First-principles data

At the r²SCAN level, BaSrGeSi3 (Pnma) (anion: Ge) shows a ΔE_hydrolysis (to GeH4) of -1.97 eV per H₂O.